First-principles data

hafnium zirconium nitride HfZrN2 (C2/m), (010) surface plane, film 4.8 angstroms in thickness by DFT (PBE) → density of states within about 0.2 eV of the Fermi level 0.653 states/eV per atom
TaNbC2 (P-6m2) by DFT (PBE) → density of states within about 0.2 eV of the Fermi level 0.840 states/eV per atom, mean Fermi velocity 3.278 10⁵ m/s, shear modulus (Hill average) 118.7 GPa, Young's modulus (Hill average) 312.0 GPa, elastic constant C11 481.9 GPa, elastic constant C12 172.3 GPa
CuAgInSn (P3m1) by revPBE → density of states within about 0.2 eV of the Fermi level 0.376 states/eV per atom, mean Fermi velocity 9.708 10⁵ m/s
Au, (111) film, about 12 Å thick, with Ag for the outermost Au by DFT (PBE) → density of states within about 0.2 eV of the Fermi level 0.291 states/eV per atom
(001)-oriented Zr3CN2 surface (I4/mmm), film 6.9 angstroms in thickness by DFT (PBEsol) → density of states within about 0.2 eV of the Fermi level 0.249 states/eV per atom
ZrB2, (11-20) film, about 9 Å thick, with Hf for the outermost Zr by DFT-LDA → density of states within about 0.2 eV of the Fermi level 0.477 states/eV per atom
TaNbMo3 (R3m), (11-20) surface, 9.1 Å film by revPBE → density of states within about 0.2 eV of the Fermi level 0.751 states/eV per atom
(001)-oriented tellurium surface (Pm-3m), film 9.6 angstroms in thickness by DFT (PBE) → density of states within about 0.2 eV of the Fermi level 0.689 states/eV per atom
(100)-oriented Ru2PSb surface (Pmn21), film 6.3 angstroms in thickness by r2SCAN meta-GGA → density of states within about 0.2 eV of the Fermi level 0.490 states/eV per atom
(110)-oriented L10 PdPt surface, film 9.7 angstroms in thickness by rev-vdW-DF2 → density of states within about 0.2 eV of the Fermi level 1.813 states/eV per atom
Ta2Ga3 intermetallic (P4/m), (100) surface plane, film 15.8 angstroms in thickness by r2SCAN meta-GGA → density of states within about 0.2 eV of the Fermi level 0.441 states/eV per atom
AuCuSn2 (P-6m2), (11-20) surface, 4.3 Å film by DFT (PBEsol) (remark: doubtful) → density of states within about 0.2 eV of the Fermi level 0.373 states/eV per atom
Ru2Al3 intermetallic, (001)-oriented film, roughly 14 angstroms thick by DFT (PBE) (remark: doubtful) → density of states within about 0.2 eV of the Fermi level 0.203 states/eV per atom
HfTa2Si6 (C222), (001) surface, 19.9 Å film by DFT-LDA → density of states within about 0.2 eV of the Fermi level 0.428 states/eV per atom
iron cobalt boride FeCoB (Pbcm), (010) surface plane, film 10.1 angstroms in thickness by DFT (PBE) → density of states within about 0.2 eV of the Fermi level 0.953 states/eV per atom, spin polarisation near the Fermi level -47.55 %, largest spin moment on one atom 2.639 μB
CrSeTe (P3m1), sheet, 1 layer by vdW-DF-cx → density of states within about 0.2 eV of the Fermi level 0.521 states/eV per atom, spin polarisation near the Fermi level 63.41 %, largest spin moment on one atom 2.594 μB
niobium tin selenide NbSn2Se6 (C2/m), 2D sheet, 2-layer slab by DFT (PBE) → density of states within about 0.2 eV of the Fermi level 0.219 states/eV per atom
platinum palladium silicide PtPdSi2 (Pmc21) by rev-vdW-DF2 → density of states within about 0.2 eV of the Fermi level 0.254 states/eV per atom
fcc Ir (Fm-3m), (001) surface, 3.8 Å film by optB86b-vdW → density of states within about 0.2 eV of the Fermi level 1.821 states/eV per atom
MgMnGe, (001) film, about 13 Å thick, with Cd for the outermost Mg by DFT (PBEsol) (remark: doubtful) → density of states within about 0.2 eV of the Fermi level 0.532 states/eV per atom, spin polarisation near the Fermi level -33.37 %
(101)-oriented dizirconium silicide surface (I4/mcm), film 8.2 angstroms in thickness by AM05 → density of states within about 0.2 eV of the Fermi level 0.854 states/eV per atom
Ta6C2N (P312) by r2SCAN meta-GGA → density of states within about 0.2 eV of the Fermi level 0.295 states/eV per atom
(100)-oriented FeB-type titanium monosilicide surface (Pnma), film 13.1 angstroms in thickness by revPBE → density of states within about 0.2 eV of the Fermi level 0.541 states/eV per atom
RuFe2Ni intermetallic (P4/mmm), (110) surface plane, film 6.3 angstroms in thickness by r2SCAN meta-GGA → density of states within about 0.2 eV of the Fermi level 0.639 states/eV per atom, spin polarisation near the Fermi level -43.12 %, largest spin moment on one atom 3.304 μB
CdI2-type platinum diselenide, 2D sheet, 3-layer slab by PBE+D3(BJ) (remark: doubtful) → density of states within about 0.2 eV of the Fermi level 0.167 states/eV per atom
(100)-oriented dicopper antimonide surface (P4/nmm), film 6.1 angstroms in thickness by DFT (PBE) → density of states within about 0.2 eV of the Fermi level 0.626 states/eV per atom
SrAl4, (100) film, about 11 Å thick by r2SCAN+rVV10 → density of states within about 0.2 eV of the Fermi level 0.327 states/eV per atom
NiRu intermetallic (P4/mmm) by DFT (PBE) → density of states within about 0.2 eV of the Fermi level 1.426 states/eV per atom
rutile VO2 (P42/mnm), (100) surface, 9.1 Å film by DFT-LDA (remark: doubtful) → density of states within about 0.2 eV of the Fermi level 0.678 states/eV per atom
PbGe (F-43m), (110) surface, 13.7 Å film by DFT (PBE) (remark: doubtful) → density of states within about 0.2 eV of the Fermi level 0.221 states/eV per atom
(100)-oriented ScBSe3 surface (I-4m2), film 7.2 angstroms in thickness by DFT (PBEsol) → density of states within about 0.2 eV of the Fermi level 0.144 states/eV per atom
yttrium ruthenium phosphide YRu2P2 (I4/mmm), (100) surface plane, film 6.0 angstroms in thickness by AM05 → density of states within about 0.2 eV of the Fermi level 0.567 states/eV per atom